SrLaO2At (P21/m) / r2SCAN+rVV10 / calculated energy band gap 3.62 eV
triclinic Gd$_{2}$(C$_{2}$O$_{4}$)(HPO$_{3}$)$_{2}$·4H$_{2}$O (P-1, No. 2) / r2SCAN shifted to the HSE06 gap / threshold energy for direct absorption of 1 per micrometer 5.67 eV / calculated excess of the optical onset over the energy gap 0.05 eV / threshold energy for direct absorption of 10 per micrometer 6.42 eV / optical absorption coefficient for vertical transitions at a wavelength of 589 nm 0.00 per μm / ideal solar conversion efficiency of a 0.5 micron thick PV cell without phonon-assisted absorption 0.0 %